Cs2PbGeI6 (space group #225) / PET-OMat-S (machine-learned potential) / mean atomic volume 47.6 Å3/atom
FeNiSe2 (space group #164) / GGA-PBEsol / mean atomic volume 14.3 Å3/atom